{"compound": "OH-terminated α-Al2O3(0001) with a bridging OH density of 15.3 nm⁻²", "system": "ordered monolayer of the silanetriol C2H8O3Si (O-H* + R-Si(OH)3 → O-Si(OH)2R* + H2O, R = ethyl)", "method": "BEEF-vdW on rev-vdW-DF2 geometries", "remark": "not checked against measurements; the silanes aren't cross-linked; a small difference, which magnifies errors", "grafting energy per additional molecule between grafting densities of 3.41 and 5.11 nm⁻² (negative = favourable) [eV]": 1.9}
{"compound": "hydroxylated (0001) surface of α-quartz SiO2 (geminal silanols, 9.7 OH/nm²)", "system": "ordered monolayer of the silanetriol C2H8O3Si (O-H* + R-Si(OH)3 → O-Si(OH)2R* + H2O, R = ethyl)", "method": "r²SCAN+rVV10 on rev-vdW-DF2 geometries", "remark": "not checked against measurements; the silanes aren't cross-linked; a small difference, which magnifies errors", "grafting energy per additional molecule between grafting densities of 3.25 and 4.87 nm⁻² (negative = favourable) [eV]": -0.6}
{"compound": "bare anatase TiO2(101)", "system": "ordered monolayer of the amine C6H7N (R-NH2 → RNH2*, R = phenyl)", "method": "r²SCAN+rVV10 on rev-vdW-DF2 geometries", "remark": "not checked against measurements; a small difference, which magnifies errors", "grafting energy per additional molecule between grafting densities of 2.58 and 3.45 nm⁻² (negative = favourable) [eV]": -1.4, "grafting energy per additional molecule between grafting densities of 3.45 and 5.17 nm⁻² (negative = favourable) [eV]": -0.5}
{"compound": "amorphous HfO2 with 6.7 OH per nm²", "system": "inhibitor layer of benzotriazole (bound by benzotriazole + OH* → C6H4N3* + H2O), 1.19 nm² cell", "method": "rev-vdW-DF2//r²SCAN+rVV10", "remark": "r2SCAN+rVV10 missed its lab check on layers' densities and losses; one patch of a glass that a learned potential made", "reaction energy per additional molecule on increasing the coverage from 0 to 0.8 nm⁻² [eV]": -0.40, "reaction energy per additional molecule on increasing the coverage from 0.8 to 1.7 nm⁻² [eV]": -0.30, "reaction energy per additional molecule on increasing the coverage from 1.7 to 2.5 nm⁻² [eV]": -0.61, "reaction energy per additional molecule on increasing the coverage from 2.5 to 3.3 nm⁻² [eV]": -0.29, "reaction energy per additional molecule on increasing the coverage from 3.3 to 4.2 nm⁻² [eV]": -0.02, "reaction energy per additional molecule on increasing the coverage from 4.2 to 5 nm⁻² [eV]": 0.98}
{"compound": "pristine (111) facet of Cu", "system": "ordered monolayer of the carboxylic acid C19H38O2 (R-COOH → RCOO* + ½ H2, R = octadecyl)", "method": "optB88-vdW on rev-vdW-DF2 geometries", "remark": "not checked against measurements; a small difference, which magnifies errors", "grafting energy per additional molecule between grafting densities of 3.64 and 4.55 nm⁻² (negative = favourable) [eV]": -3.1, "grafting energy per additional molecule between grafting densities of 4.55 and 5.21 nm⁻² (negative = favourable) [eV]": -3.0}
{"compound": "amorphous Si3N4 surface with 4.3 NH2 nm⁻² and 4.3 NH nm⁻²", "system": "inhibitor layer of butanethiol (bound by BuSH + NH2* → C4H9S* + NH3), 1.16 nm² periodic slab model", "method": "HSE06-D3(BJ)//r²SCAN+rVV10", "remark": "r2SCAN+rVV10 missed its lab check on layers' densities and losses; one patch of a glass that a learned potential made; the slab has a lower form; this layer may not form", "reaction energy per additional molecule on increasing the coverage from 0 to 0.9 nm⁻² [eV]": -0.52, "reaction energy per additional molecule on increasing the coverage from 0.9 to 1.7 nm⁻² [eV]": -0.53, "reaction energy per additional molecule on increasing the coverage from 1.7 to 2.6 nm⁻² [eV]": -0.56, "reaction energy per additional molecule on increasing the coverage from 2.6 to 3.4 nm⁻² [eV]": -0.08}
{"compound": "clean (0001) surface of ruthenium", "system": "inhibitor layer of butyl(dimethylamino)dimethylsilane (bound by SiMe2(nBu)(NMe2) → SiC8H20N* + ½ H2), 1.57 nm² periodic slab model", "method": "RPBE//r²SCAN+rVV10", "remark": "r2SCAN+rVV10 missed its lab check on layers' densities and losses", "reaction energy per additional molecule on increasing the coverage from 0 to 0.6 nm⁻² [eV]": 0.80, "reaction energy per additional molecule on increasing the coverage from 0.6 to 1.3 nm⁻² [eV]": 1.66, "reaction energy per additional molecule on increasing the coverage from 1.3 to 1.9 nm⁻² [eV]": 1.04, "reaction energy per additional molecule on increasing the coverage from 1.9 to 2.5 nm⁻² [eV]": 2.96}
{"compound": "clean (110) surface of tungsten", "system": "inhibitor layer of (3-aminopropyl)triethoxysilane (bound by APTES → SiC7H18NO2* + C2H5O*), 1.48 nm² periodic slab model", "method": "r²SCAN+rVV10", "remark": "this method missed its lab check on layers' densities and losses", "reaction energy per additional molecule on increasing the coverage from 0 to 0.7 nm⁻² [eV]": -4.26, "reaction energy per additional molecule on increasing the coverage from 0.7 to 1.3 nm⁻² [eV]": -2.89, "reaction energy per additional molecule on increasing the coverage from 1.3 to 2 nm⁻² [eV]": 1.32}